Computed values

According to LDA, ZnSe (space group Fm-3m) (remark: doubtful: it includes the strain energy of another functional's geometry) has an E$_{form}$ of -0.4 eV atom⁻¹. As measured, ZnSe (F-43m) has a formation enthalpy of -163 kJ/mol (298 K).
At the HSE06 level, Ni$_5$Ag$_3$ (space group Cmmm) (remark: doubtful) shows an E$_{form}$ of 0.1 eV atom⁻¹.
At the LDA level, MgBiF$_6$ (space group C2/m) shows an E$_{form}$ of -2.9 eV atom⁻¹.
At the SevenNet-0 (machine-learned potential) level, ZrTa$_4$ (space group Fmmm) (remark: doubtful: it relaxed to a cell whose proportions differ from the given one's by over 8%) shows an E$_{form}$ of 0.1 eV atom⁻¹.
According to SevenNet-l3i5 (machine-learned potential), Hg$_2$ZnO$_3$ (space group Cmc2$_1$) has an E$_{form}$ of -0.6 eV atom⁻¹.
According to rVV10, C$_{26}$H$_{16}$S$_2$ (space group P2$_1$/c) has an E$_{form}$ of -0.1 eV atom⁻¹.
According to PBEsol, TaNb$_3$Ni$_2$Si$_4$ (space group Cm) has an E$_{form}$ of -0.8 eV atom⁻¹.
According to AM05, CaIn2PbCl6 (space group R3) has an E$_{form}$ of -1.5 eV atom⁻¹.
According to r2SCAN, LiBaYICl$_5$ (space group P1) has an E$_{form}$ of -2.5 eV atom⁻¹.
According to TM, ZrNb$_4$Co (space group P4/mmm) (remark: doubtful: it includes the strain energy of another functional's geometry) has an E$_{form}$ of 0.1 eV atom⁻¹.
According to r2SCAN, TaWIrPt$_5$ (space group Amm2) has an E$_{form}$ of -0.5 eV atom⁻¹.
According to r2SCAN, KLaZr$_2$O$_6$ (space group C2/m) has an E$_{form}$ of -3.4 eV atom⁻¹.
According to SOGGA, ReTi$_2$S$_2$Se$_4$ (space group P3m1) (remark: doubtful: it includes the strain energy of another functional's geometry) has an E$_{form}$ of -0.7 eV atom⁻¹.
According to rev-vdW-DF2, ZrTi$_3$Se$_8$ (space group R-3m) has an E$_{form}$ of -1.2 eV atom⁻¹.
At the r2SCAN+D3(BJ) level, BiTaSe$_4$ (space group C2/m) shows an E$_{form}$ of -0.6 eV atom⁻¹.
At the RPA@r2SCAN level, GeIn$_2$S$_4$ (space group C2/m) shows an E$_{form}$ of -0.6 eV atom⁻¹.
According to rev-vdW-DF2, TiMoSe$_4$ (space group Cmm2) has an E$_{form}$ of -0.8 eV atom⁻¹.
At the WC level, Zr$_3$NbAl$_2$C$_2$ (space group P-3m1) (ordered P-3m1 structure with 17% unlike-atom pairs) (remark: doubtful: it includes the strain energy of another functional's geometry) shows an E$_{form}$ of -0.7 eV atom⁻¹.
According to r2SCAN, HfFeSb (space group P63mc) (remark: doubtful) has an E$_{form}$ of -0.3 eV atom⁻¹.
According to HSE06, Pb$_2$SnS$_3$ (space group Pmmn) has an E$_{form}$ of -0.5 eV atom⁻¹.
According to GAM, Sc$_2$MnCuSi$_4$ (space group Amm2) (remark: doubtful: it includes the strain energy of another functional's geometry) has an E$_{form}$ of -0.6 eV atom⁻¹.
At the PBEsol level, Na$_3$AlF$_6$ (space group I4/mmm) shows an E$_{form}$ of -3.0 eV atom⁻¹. As measured, Na3AlF6 (II) has a formation enthalpy of -3309.5 kJ/mol.
At the optB86b-vdW level, GaBSb$_2$ (space group R3m) (remark: doubtful: it includes the strain energy of another functional's geometry) shows an E$_{form}$ of 0.3 eV atom⁻¹.
According to PBEsol, Y$_3$Rh$_2$AuIn$_3$ (space group P-62m) has an E$_{form}$ of -0.8 eV atom⁻¹.
At the MACE-MPA-0 (machine-learned potential) level, Cd$_3$Al$_2$Se$_6$ (space group R3) shows an E$_{form}$ of -0.7 eV atom⁻¹.
At the HSE06 level, In$_4$NP$_2$As (space group Pmm2) (remark: doubtful: it includes the strain energy of another functional's geometry) shows an E$_{form}$ of -0.1 eV atom⁻¹.
According to r2SCAN, PdGa$_4$ (space group Ccce) (remark: doubtful) has an E$_{form}$ of -0.2 eV atom⁻¹.
At the rVV10 level, C10H10At2N2Pd (space group C2/m) shows an E$_{form}$ of -0.1 eV atom⁻¹.
At the r2SCAN level, In$_6$Te$_2$S (space group C2/m) (remark: doubtful: it includes the strain energy of another functional's geometry) shows an E$_{form}$ of -0.3 eV atom⁻¹.
According to LDA, Na$_4$SnP$_2$ (space group R-3m) (remark: doubtful: it includes the strain energy of another functional's geometry) has an E$_{form}$ of -0.2 eV atom⁻¹.
According to r2SCAN, AgCu$_2$Sn$_4$ (space group R-3m) has an E$_{form}$ of 0.1 eV atom⁻¹.
At the LDA level, BaSrLiRuO6 (space group F-43m) shows an E$_{form}$ of -2.3 eV atom⁻¹.